First-principles data

r2SCAN meta-GGA run on Mg₂Hg₃SeTe₄ [R3m, No. 160], on the lattice of Mg2Hg3STe4 finished: frequency of the lowest Γ-point optical mode (negative values denote imaginary frequencies) = 14.99 1/cm
r2SCAN meta-GGA run on CsCuF5 [Immm] finished: mean density of states in a window of roughly ±0.2 eV centred on EF = 0.091 states/eV per atom, isotropic shear modulus μ (Hill approximation) = 15.39 GPa, aggregate Young's modulus Y (VRH) = 39.19 GPa, Poisson's ratio (Hill) = 0.273, polycrystalline P-wave velocity = 3.398 km s⁻¹, speed of sound (shear waves, polycrystal) = 1.899 km s⁻¹
PET-MAD-S 1.6 (machine-learned potential) run on Ga₅AlP₃As₃ [P3m1, No. 156] (remark: without LO-TO splitting) finished: maximum zone-center phonon frequency (no LO-TO splitting) = 445 1/cm
HSE06 hybrid DFT run on Cu₂SnS₃ [Imm2, No. 44], at 12 GPa finished: calculated electronic band gap = 0.87 eV
DFT-LDA run on KAg3ZrSe4 [P-43m] finished: effective mass of electrons = 0.24 mₑ
HSE12s run on TiRhAg2Al8 [P422], on the lattice of TiRhCu2Al8 finished: calculated electronic band gap = 0.00 eV
DFT (PBEsol) run on Al₂BAs₃ [I-4m2, No. 119], +1.5% biaxial strain in the (001) plane, other dimensions held finished: strain-induced change in total energy = 5.014 meV atom⁻¹, average in-plane normal stress (+ tensile, − compressive) = 2.657 GPa
r2SCAN meta-GGA run on MnIn [Pm-3m, No. 221] (remark: not the ground state) finished: mean density of states in a window of roughly ±0.2 eV centred on EF = 0.527 states/eV per atom, ⟨vF⟩ = 4.938 10⁵ m/s, spin polarisation of the electronic states near the Fermi level = -49.61 %, maximum spin magnetic moment on a single atom = 3.838 μ_B
mBEEF run on Ti₂MoCu₆ [P6/mmm, No. 191] finished: formation enthalpy = -0.03 eV/atom
HSE06 hybrid DFT run on GaMoO₄F [P4/nmm, No. 129], at 4 GPa finished: ΔV/V = -3.641 %
HSE06+D3(BJ) run on MgVI₄ [R-3m, No. 166], +1.2% uniaxial strain along [11-20] finished: net magnetization = 0.50 Bohr magnetons per atom
HSE06 hybrid DFT run on Ti₅VC₃ [P31m, No. 157] finished: mean density of states in a window of roughly ±0.2 eV centred on EF = 0.633 states/eV per atom
BLYP run on Ca2LaS3 [P-3m1] finished: volume per atom = 25.4 A^3/atom
r2SCAN meta-GGA run on Mg₂SnGeP₄ [I-4, No. 82] finished: formation enthalpy = -0.40 eV/atom
HSE06 hybrid DFT run on Ta2WCu [Fm-3m] finished: mean density of states in a window of roughly ±0.2 eV centred on EF = 0.640 states/eV per atom, ⟨vF⟩ = 3.608 10⁵ m/s, isotropic shear modulus μ (Hill approximation) = 65.80 GPa, aggregate Young's modulus Y (VRH) = 179.5 GPa, single-crystal elastic constant C11 = 280.6 GPa, single-crystal elastic constant C12 = 189.6 GPa
rev-vdW-DF2 run on ZrAgAl [Amm2] finished: mean density of states in a window of roughly ±0.4 eV centred on EF = 0.688 states/eV per atom
HSE06 hybrid DFT run on LuGeNO2 [Imma], on the lattice of LaGeNO2 finished: calculated minimum direct band gap = 1.911 eV
r2SCAN meta-GGA run on SrMg2SnSi [I4mm] finished: formation enthalpy = -0.43 eV/atom
HSE06 hybrid DFT run on Y₃Sc₂InN₆ [P2/m, No. 10] finished: formation enthalpy = -1.50 eV/atom
HSE06 hybrid DFT run on Hf₂V₃Co [R-3m, No. 166], +1% uniaxial strain along [11-20] (remark: without LO-TO splitting) finished: maximum zone-center phonon frequency (no LO-TO splitting) = 333 1/cm
HSE06 hybrid DFT run on SrCaZnGa [F-43m, No. 216], on the lattice of SrCaMgGa finished: calculated electronic band gap = 0.00 eV
HSE06 hybrid DFT run on Ti2NbSi2 [P4/mbm], -1.5% uniaxial strain along [110] finished: mean density of states in a window of roughly ±0.2 eV centred on EF = 0.343 states/eV per atom, strain-induced change in total energy = 3.191 meV atom⁻¹, uniaxial tensile stress (negative in compression) = -4.413 GPa
PET-OMAD-S (machine-learned potential) run on Ir₃Ge [I4/mcm, No. 140] finished: bulk modulus K = 291 GPa
r2SCAN meta-GGA run on Co5Al [Cmmm] finished: crystal density = 7.914 g cm⁻³, average distance from each atom to its closest neighbor = 2.466 Å, lattice parameter a = 3.582 Å, length of lattice vector b = 10.49 Å, c-axis length = 3.591 Å, avg. NN distance at the Co site (12 neighbors) = 2.511 Å